{"compound": "Pd2Al", "space_group": "P63/mmc", "method": "PET-MAD-S 1.6 (machine-learned potential)", "bulk modulus [GPa]": 159}
{"compound": "KBe2BO3Cl2", "space_group": "R32, #155", "method": "SevenNet-l3i5 (machine-learned potential)", "bulk modulus [GPa]": 48}
{"compound": "Sr2PdH4", "space_group": "I4/mmm", "method": "SevenNet-l3i5+D3(BJ) (machine-learned potential)", "bulk modulus [GPa]": 34}
{"compound": "Au2CdSiS2Se2", "space_group": "C2, #5", "method": "DFT-r2SCAN", "bulk modulus [GPa]": 40}